DFT results

Formula	Space group	System	Functional	Remark	Result
Ti2NbC2N	Immm	(001) surface	DFT-r2SCAN	-	specific surface energy 1.68 J m⁻²
Lu₃Cu₃Sb₄	I4̄3d, cubic	temperature: 300	r2SCAN+rVV10	-	c-axis κ_lat at room temperature from first-principles Boltzmann transport (r²SCAN) 2.04 W m-1 K-1
pyrochlore thallium niobate(211)	-	-	DFT-r2SCAN	perhaps lowered by a distortion	specific surface energy 0.90 J m⁻²
B3AsSe2	R3m	-	optB88-vdW	-	D_calc 4.65 g/cm3; energy above the lowest-energy combination of other phases 78 meV/atom
Mg₂SnBi₄	R3m, rhombohedral	-	DFT-r2SCAN	-	D_calc 7.51 g/cm3; energy above the lowest-energy combination of other phases 98 meV/atom; cohesive energy of the solid 2.32 eV atom⁻¹; density of states at the Fermi energy 0.012 per eV per atom
PbMg2O4	Imma	-	DFT-r2SCAN	-	bulk modulus B0 131 GPa
AgGaSi₂P₄(121)	I4̄, tetragonal	-	r2SCAN+rVV10	-	specific surface energy 1.08 J m⁻²
NaNi₄O₅	P1̄, triclinic	double counting: following, bands: r2scan, kelvin: 600	r2SCAN+DMFT at 600 K	-	relative change in resistivity for a tenfold reduction in the assumed scattering rate 6 %; paramagnetic DMFT electronic thermal conductivity at 600 K 2.0 W m-1 K-1